Computed values

In at the Σ5 (001) twist grain boundary in bcc Mo, one solute atom per 0.99 nm² | DFT (r2SCAN) (remark: this method missed its lab check) | minimum segregation energy over all sites, relative to a substitutional site in bulk Mo (negative if bound): -0.75 eV